r²SCAN run on interstitial Cu impurity in hydrogenated silicon carbonitride dielectric (amorphous SiCN:H, [H] = 21 at.%), q = +1, EF = Eg/2 above the VBM, average of the lowest-energy sites of all cells (remark: not checked against measurements; the glass is a bond-switching model; the guest binds to a flaw of the glass in some cells; the glass settled further in some cells) finished: solution energy relative to bulk Cu = 1.18 eV, solution energy referenced to the isolated Cu atom = -2.72 eV